Simulation summary

Pt substituting for Cu in theta-Al2Cu [I4/mcm] (1 in 8) was studied in DFT (PBEsol), where its substitutional energy equals -1.72 eV.